1. H-terminated Ge(100)-(2×1) (one H per dimer atom), etch step (*Ge)2(*GeH)Ge(OCH3) + H2O(g) → (*Ge)2Ge(OCH3)(OH) + *GeH2 (H2O breaking the Ge-Ge dimer bond), lateral cell size: 1.28 nm²: HSE06-D3(BJ)//r2SCAN+rVV10 with a ωB97M-V cluster correction (remark: not checked against measurements) adsorption energy before reaction (negative if bound) -0.39 eV, reaction energy (from the separated reactants to the product) -0.21 eV
2. silanol-terminated SiO₂(101) in the α-cristobalite structure, αOH = 4.9 OH/nm² (single silanols only), reaction O-Sb(OEt)2* + H2O → O-Sb(OH)(OEt)* + EtOH (co-reactant's ligand exchange; following O-H* + Sb(OEt)3 → O-Sb(OEt)2* + EtOH; the grafted Sb is bonded to one O of the surface), 1.63 nm² simulation cell: r2SCAN+rVV10 (remark: not checked against measurements) adsorption energy before reaction (negative if bound) -0.80 eV, reaction energy (from the separated reactants to the separated products) 0.25 eV, reaction energy (from the separated reactants to the separated products, at the best site found) 0.10 eV, reaction energy (from the separated reactants to the adsorbed products, before desorption) 0.07 eV, desorption energy of the gaseous product 0.18 eV
3. β-Si3N4(10-10) with 4.5 NH2 and 4.5 NH per nm², etch step (*N)2SiF2 + H2O(g) → (*N)SiF2(OH) + *NH (H2O breaking the Si-N back bond; once the site has reacted with 1 HF), 1.32 nm² cell: HSE06-D3(BJ)//r2SCAN+rVV10 with a ωB97M-V cluster correction (remark: not checked against measurements) adsorption energy before reaction (negative if bound) -0.68 eV, reaction energy (from the separated reactants to the product) -0.38 eV
4. 4H-SiC(112̄0):H surface, reaction SiH2Cl2(g) + H* → SiH2Cl* + HCl(g) (exchange with a surface group; the molecule's Si atom gives one of its own H atoms to the leaving group, and takes the surface's) at a surface Si atom, computational cell spanning 1.07 nm^2: rev-vdW-DF2//r2SCAN+rVV10 (remark: not checked against measurements) adsorption energy before reaction (negative if bound) -0.32 eV, reaction energy (from the separated reactants to the separated products) 0.82 eV, reaction energy (from the separated reactants to the adsorbed products, before desorption) 0.55 eV, desorption energy of the gaseous product 0.27 eV
5. uncovered In₀.₅Ga₀.₅As (110) crystal face, etch step CH2F2(g) → CH2F (on 1 As) + F (on 1 Ga) (CH2F2 breaking its C-F bond), lateral cell size: 1.46 nm²: r2SCAN+rVV10 (remark: not checked against measurements; the alloy is an ordered stand-in) adsorption energy before reaction (negative if bound) -0.41 eV, reaction energy (from the separated reactants to the product) -0.99 eV
6. Si(111) with one H bonded to every outermost Si atom, etch step Br2(g) → Br (on a further H) + Br (on a further Si), with the surface's Si-Si and Si-H parted, which frees HBr, with the surface's Si-H formed (the first reaction of Br2 near the Si-Si back bond of (*Si)2SiBr2; once the site has reacted with 1 HBr), in-plane supercell area: 1.15 nm2: rev-vdW-DF2//r2SCAN+rVV10 (remark: not checked against measurements) adsorption energy before reaction (negative if bound) -0.42 eV, reaction energy (from the separated reactants to the product) -0.10 eV
7. bare Ge(001)-2×1 surface, reaction SiH3Cl(g) → SiH2Cl* + H* (dissociative adsorption; SiH2Cl goes to the Sn atom and H to the Ge atom) at neighbouring atoms of two dimers in one row (bare Ge and bare Sn), 2.56 nm² simulation cell: r2SCAN+rVV10 (remark: not checked against measurements) adsorption energy before reaction (negative if bound) -0.39 eV, reaction energy (from the separated reactants to the product) -0.96 eV
8. bare anatase TiO2(101), reaction Ti(OiPr)4 → Ti(OiPr)3* + OiPr* (dissociative adsorption), 1.16 nm² cell: HSE06-D3(BJ)//r2SCAN+rVV10 (remark: not checked against measurements) adsorption energy before reaction (negative if bound) -2.75 eV, reaction energy (from the separated reactants to the product) -2.99 eV, reaction energy (from the separated reactants to the product, at the best site found) -3.29 eV
9. adsorbate-free AlN(101̄0), reaction Mg(C5H5)2(g) → MgC5H5* + C5H5* (dissociative adsorption; MgC5H5 goes to the Al atom and C5H5 to the N atom) at two top atoms that face each other across a trough (bare Al and bare N), 1.23 nm² simulation cell: rev-vdW-DF2//r2SCAN+rVV10 (remark: not checked against measurements) adsorption energy before reaction (negative if bound) -3.23 eV, reaction energy (from the separated reactants to the product, at the best site found) -0.25 eV
10. amorphous Si₂N₂O surface with 1.7 NH₂/nm², 3.4 OH/nm² and 3.4 NH/nm², etch step (*N)(*O)2Si(NH2) + HF(g) → (*O)2SiF(NH2) + *NH (HF breaking the Si-N back bond, with a neighbouring group of the surface as the proton's relay), at the Si atom initially bonded to two O (1.63, 1.64 Å) and two N (1.71, 1.72 Å), 1.72 Å bond cleaved, 1.18 nm² surface cell: RPBE//r2SCAN+rVV10 (remark: not checked against measurements; one patch of a glass that a learned potential made; one site of one small amorphous model; the surface is metastable, as it has a lower form) adsorption energy before reaction (negative if bound) -0.61 eV, reaction energy (from the separated reactants to the product, at the best site found) -0.09 eV
11. adsorbate-free GaAs(110), reaction AsH3(g) → AsH2* + H* (dissociative adsorption; AsH2 goes to the Ga atom and H to the Bi atom) at two bonded surface atoms (bare Ga and bare Bi), 1.35 nm² simulation cell: HSE06-D3(BJ)//r2SCAN+rVV10 (remark: not checked against measurements) adsorption energy before reaction (negative if bound) -0.83 eV, reaction energy (from the separated reactants to the product) -0.23 eV
12. adsorbate-free GaAs(110), reaction CCl4(g) → CCl3* + Cl* (dissociative adsorption; CCl3 goes to the As atom and Cl to the Ga atom) at two bonded surface atoms (bare Ga and bare As), 1.35 nm² simulation cell: RPBE//r2SCAN+rVV10 (remark: not checked against measurements) adsorption energy before reaction (negative if bound) 0.29 eV, reaction energy (from the separated reactants to the product) -0.79 eV